Formula; System; Method; Shortest Mo-Co distance from the solute [Å]; Shortest Mo-Si distance from the solute [Å]; Bader charge of the Mo solute [e]; Voronoi volume of the Mo solute [Å³]
Mo substituting for Si at the Σ11 (113)[1-10] symmetric tilt grain boundary in fluorite CoSi2; most stable site, one solute atom per 0.94 nm²; r2SCAN meta-GGA; 2.32; 2.57; 0.76; 14.3